Y3MnAu5 (space group R-3); r²SCAN; theoretical density 11.42 g cm⁻³; energy relative to the most stable decomposition products 16 meV/atom; E_coh 4.45 eV per atom; total DOS at the Fermi energy 0.54 per eV per atom
Na2TiTeO6 (space group R3, rhombohedral), neutral O vacancy (VO), O-rich; r²SCAN; formation energy E_f 2.81 eV